At the HSE06@PBE level, Na5LiS6 (space group Amm2) (at 2 GPa) shows a calculated smallest direct gap of 2.729 eV. According to HSE06@PBE, orthorhombic ordered CdSe₀.₅S₀.₅ (space group #31) has a calculated smallest direct gap of 1.445 eV.